Simulation summary

Task: estimate the PET-MAD-S 1.6 (machine-learned potential) result for ordered Sb2S0.5Se2.5 [#12] (biaxial ε∥ = -2.4%, (001) plane).
Answer: mean atomic volume 28 A^3/atom

Q: What does r²SCAN give for bismuth disulfide [#15] (remark: doubtful)?
A: The hole conductivity effective mass (directional harmonic mean) is 0.561 mₑ.